Simulation summary

According to spin-polarised G₀W₀@HSE06, Mn₂FeO₃ (C2/m) (start: HSE06) has a HSE06+G0W0 offset of the lowest empty d level above the conduction band minimum of 1.59 eV. According to spin-polarised G₀W₀@HSE06, FePO₄-II has a HSE06+G0W0 offset of the lowest empty d level above the conduction band minimum of 0.00 eV. At the spin-polarised G₀W₀@HSE06 level, MnF₃ (C2/c) (start: HSE06) shows a HSE06+G0W0 offset of the lowest empty d level above the conduction band minimum of 0.00 eV. At the spin-polarised G₀W₀@HSE06 level, CdCl2-type CoCl2 (R-3m) shows a HSE06+G0W0 offset of the lowest empty d level above the conduction band minimum of 0.00 eV. According to spin-polarised G₀W₀@HSE06, Fe₅O₇ (Cm) has a HSE06+G0W0 offset of the lowest empty d level above the conduction band minimum of 0.00 eV. At the spin-polarised G₀W₀@HSE06 level, lenaite (AgFeS₂) shows a HSE06+G0W0 offset of the lowest empty d level above the conduction band minimum of 0.00 eV. At the spin-polarised G₀W₀@HSE06 level, CrAsO₄ (I4₁md) (start: HSE06) shows a HSE06+G0W0 offset of the lowest empty d level above the conduction band minimum of 2.04 eV. At the spin-polarised G₀W₀@HSE06 level, O3-NaCrO₂ (R3̄m) (start: HSE06) shows a HSE06+G0W0 offset of the lowest empty d level above the conduction band minimum of 0.00 eV. According to spin-polarised G₀W₀@HSE06, rutile CoF₂ has a HSE06+G0W0 offset of the lowest empty d level above the conduction band minimum of 0.82 eV. According to spin-polarised G₀W₀@HSE06, FeO (C2/c) (start: HSE06) has a HSE06+G0W0 offset of the lowest empty d level above the conduction band minimum of 1.20 eV. According to spin-polarised G₀W₀@HSE06, tetragonal spinel Mn₃O₄ (start: HSE06) has a HSE06+G0W0 offset of the lowest empty d level above the conduction band minimum of 0.00 eV. According to spin-polarised G₀W₀@HSE06, LiAgCrF₆ (C2) (start: HSE06) has a HSE06+G0W0 offset of the lowest empty d level above the conduction band minimum of 0.00 eV. At the spin-polarised G₀W₀@HSE06 level, CdCl2-type NiI₂ (R3̄m) (start: HSE06) shows a HSE06+G0W0 offset of the lowest empty d level above the conduction band minimum of 0.00 eV. At the spin-polarised G₀W₀@HSE06 level, FeAuF₆ (R3̄) (start: HSE06) shows a HSE06+G0W0 offset of the lowest empty d level above the conduction band minimum of 0.00 eV. According to spin-polarised G₀W₀@HSE06, rutile-type VF₂ has a HSE06+G0W0 offset of the lowest empty d level above the conduction band minimum of 1.68 eV. At the spin-polarised G₀W₀@HSE06 level, alpha-Fe2O3 (R-3c) shows a HSE06+G0W0 offset of the lowest empty d level above the conduction band minimum of 0.00 eV. At the spin-polarised G₀W₀@HSE06 level, MgFeO₂ (I4₁/a) (start: HSE06) shows a HSE06+G0W0 offset of the lowest empty d level above the conduction band minimum of 0.00 eV. According to spin-polarised G₀W₀@HSE06, Zn₂FeO₃ (Cmc2₁) (start: HSE06) has a HSE06+G0W0 offset of the lowest empty d level above the conduction band minimum of 3.27 eV. According to spin-polarised G₀W₀@HSE06, Li₂Mn₂O₃ (I4̄m2) (start: HSE06) has a HSE06+G0W0 offset of the lowest empty d level above the conduction band minimum of 2.11 eV.